Simulation summary

DFT (PBEsol) run on B3PAsSb (P3m1), -0.75% biaxial strain in the (0001) plane finished: ΔE vs. the undeformed cell = 1.764 meV atom⁻¹, avg. in-plane stress (+ = tension) = -2.620 GPa
r²SCAN+D3(BJ)-ATM run on FrInSe2 (R-3m) (remark: without LO-TO splitting) finished: highest Γ-point phonon frequency = 182 1/cm
MS-B86bl run on tetragonal Pb5C4Ge (I-4m2) finished: average volume per atom = 21.5 Å^3/atom
rVV10 run on rhombohedral Ca2LaC2 (R-3m) finished: ΔH_f = 0.28 eV/atom
DFT (r2SCAN) run on hexagonal delafossite ScCuO2, uniaxially strained by -1% along [1-100] finished: wavenumber of the lowest-lying optical phonon at the Brillouin zone centre (negative if imaginary) = 52.45 1/cm, orientationally averaged electronic relative permittivity ε_r,∞ = 5.516, directionally averaged long-wavelength refractive index = 2.349
hybrid DFT (HSE06) run on monoclinic SrHfNbVO8 (Cm) finished: average distance d_avg from V to the 4 nearest atoms = 1.706 Å, average distance d_avg from Nb to the 4 nearest atoms = 1.835 Å
DFT (PBEsol) run on tetragonal Zn2Sc2Zr (I4/mmm) finished: incompressibility = 78 GPa
DFT (PBEsol) run on rhombohedral Ti2Ru3Ni (R-3m) finished: ΔH_f = -0.22 eV/atom
DFT (LDA) run on cubic CoPt7 (Fm-3m) (remark: doubtful) finished: density of states within about 0.2 eV of the Fermi energy = 1.458 states/eV per atom, spin polarization around the Fermi energy = -31.71 %
HSE03 run on tetragonal SrAuIn2Ge (I4mm), uniaxially strained by +1% along [110] finished: density of states within about 0.2 eV of the Fermi energy = 0.236 states/eV per atom, ΔE vs. the undeformed cell = 0.544 meV atom⁻¹, σ_uniaxial (tensile > 0) = 0.718 GPa
GFN1-xTB (tight binding) run on monoclinic ordered Ga0.2Al0.8As (Cm) finished: wavenumber of the lowest-lying optical phonon at the Brillouin zone centre (negative if imaginary) = 54.73 1/cm
DFT (PBEsol) run on BaSr4Ca (P4/mmm) (remark: without LO-TO splitting) finished: highest Γ-point phonon frequency = 132 1/cm
DFT (LDA) run on Hf2TiTe3H6 (Cm) (remark: doubtful: it includes the strain energy of another functional's geometry) finished: ΔH_f = -0.62 eV/atom
DFT (PBEsol) run on Mg4Pt2GaGe (P-6m2) finished: elastic stiffness coefficient c33 = 165.8 GPa, elastic stiffness coefficient c44 = 51.74 GPa, Poisson's ratio (Voigt–Reuss–Hill average) = 0.249, longitudinal sound velocity v_l (polycrystalline) = 4.840 km/s, shear sound speed (polycrystalline) = 2.799 km/s, elastic Debye temperature θ_D = 356.1 K
DFT (r2SCAN) run on orthorhombic Sn2Ge4SiC (Fmm2) finished: average distance d_avg from Si to the 2 nearest atoms = 2.519 Å
hybrid DFT (HSE06) run on InAl3As2Sb2 (R3m), at 6 GPa finished: length of lattice vector a = 4.147 Å, lattice parameter c = 40.72 Å, density = 4.839 g/cc, average nearest-neighbour interatomic distance = 2.501 Å, smallest first-neighbour distance of arsenic = 2.391 Å, longest center-to-vertex distance in the As coordination polyhedron = 2.584 Å